trigonal Zr4Sb2AsP in P-3m1, No. 164 was studied in PET-MAD-S 1.6 (machine-learned potential), where its lowest optical phonon at the zone centre (negative if imaginary) equals 92.23 cm⁻¹.

monoclinic SrCa4S5 in C2/m, No. 12 was studied in PET-MAD-S 1.6 (machine-learned potential), where its lowest optical phonon at the zone centre (negative if imaginary) equals 100.5 cm⁻¹.

Within PET-MAD-S 1.6 (machine-learned potential), PtIn5 in I4/mcm is found to have a lowest optical phonon at the zone centre (negative if imaginary) of 33.22 cm⁻¹.

Within EAM (force field), monoclinic Ta5Cu in C2/m, No. 12 (remark: doubtful: it relaxed to a cell whose proportions differ from the given one's by over 8%) is found to have a lowest optical phonon at the zone centre (negative if imaginary) of 62.67 cm⁻¹.

Within PBEsol, tetragonal Sc2InAlN4 in P4/mmm, No. 123 is found to have a lowest optical phonon at the zone centre (negative if imaginary) of -48.20 cm⁻¹.

Within PET-MAD-S 1.6 (machine-learned potential), trigonal Sr2LaTe3 in P-3m1, No. 164 is found to have a lowest optical phonon at the zone centre (negative if imaginary) of 58.36 cm⁻¹.

Within MACE-MPA-0+D3(BJ) (machine-learned potential), monoclinic InSiTe3 in C2/m, No. 12 is found to have a lowest optical phonon at the zone centre (negative if imaginary) of 34.24 cm⁻¹.

Ti4SbN2S in P-6m2 was studied in PBEsol, where its lowest optical phonon at the zone centre (negative if imaginary) equals 105.2 cm⁻¹.

cubic CoNiAs in F-43m, No. 216 was studied in PET-OMat-S (machine-learned potential), where its lowest optical phonon at the zone centre (negative if imaginary) equals 231.9 cm⁻¹.

Within MACE-MPA-0 (machine-learned potential), monoclinic Mo2SiGe3 in Cm, No. 8 is found to have a lowest optical phonon at the zone centre (negative if imaginary) of 138.8 cm⁻¹.

monoclinic Bi2Ge2O7 in C2/m, No. 12 was studied in MACE-MPA-0 (machine-learned potential), where its lowest optical phonon at the zone centre (negative if imaginary) equals 56.75 cm⁻¹.

MgLaIr2Ge2 in P-3m1 was studied in PET-MAD-S 1.6 (machine-learned potential), where its lowest optical phonon at the zone centre (negative if imaginary) equals 82.72 cm⁻¹.

LaRhPdSi2 in I-4m2 was studied in PBEsol, where its lowest optical phonon at the zone centre (negative if imaginary) equals 124.8 cm⁻¹.

monoclinic CaNb2O6 in C2/m, No. 12 was studied in PBEsol, where its lowest optical phonon at the zone centre (negative if imaginary) equals 139.7 cm⁻¹.

Within PBEsol, tetragonal Cu8Se in I4/mmm, No. 139 is found to have a lowest optical phonon at the zone centre (negative if imaginary) of 101.0 cm⁻¹.

GaAlNAs in Pmn21 was studied in PET-MAD-S 1.6 (machine-learned potential), where its lowest optical phonon at the zone centre (negative if imaginary) equals 90.65 cm⁻¹.

Within PBEsol, monoclinic LiFePb2O6 in C2/c, No. 15 (remark: not the ground state) is found to have a lowest optical phonon at the zone centre (negative if imaginary) of 51.19 cm⁻¹.

Within PBEsol, CaZnIn4 in Cmcm is found to have a lowest optical phonon at the zone centre (negative if imaginary) of 31.62 cm⁻¹.

Within SevenNet-l3i5 (machine-learned potential), rhombohedral V2CS in R-3m, No. 166 is found to have a lowest optical phonon at the zone centre (negative if imaginary) of 194.8 cm⁻¹.

Ti2TaAl3 in Cmmm was studied in PBEsol, where its lowest optical phonon at the zone centre (negative if imaginary) equals 190.3 cm⁻¹.

HfNiSi2 in P4/nmm was studied in PET-OMat-S (machine-learned potential), where its lowest optical phonon at the zone centre (negative if imaginary) equals 104.4 cm⁻¹.

tetragonal Y3ScIn4 in P4/mmm, No. 123 was studied in PBEsol, where its lowest optical phonon at the zone centre (negative if imaginary) equals 60.07 cm⁻¹.

Within PBEsol, Mo2AsS2 in P21/m is found to have a lowest optical phonon at the zone centre (negative if imaginary) of 110.5 cm⁻¹.

Within PET-OMAD-S (machine-learned potential), tetragonal Mg2PdSn2 in I41/amd, No. 141 is found to have a lowest optical phonon at the zone centre (negative if imaginary) of 52.58 cm⁻¹.